We ran PET-OMat-S (machine-learned potential) on Ni2AuIn [P4/mmm] and found that its polycrystalline shear modulus in the Voigt-Reuss-Hill approximation is 55.19 GPa, its Hill Young's modulus EH is 146.7 GPa, its stiffness matrix element C11 is 213.9 GPa, its stiffness matrix element C12 is 96.23 GPa, its stiffness matrix element C13 is 122.7 GPa and its stiffness matrix element C33 is 173.9 GPa.